1. TeSe2 (No. 166): r2SCAN+rVV10 mean atoms-in-molecules (AIM) basin volume for Te 22.2 Å³, mean atoms-in-molecules (AIM) basin volume for Se 30.4 Å³
2. PdPaBr6 (No. 12): r2SCAN+rVV10 mean atoms-in-molecules (AIM) basin volume for Pd 19.7 Å³, mean atoms-in-molecules (AIM) basin volume for Pa 18.9 Å³, mean atoms-in-molecules (AIM) basin volume for Br 34.9 Å³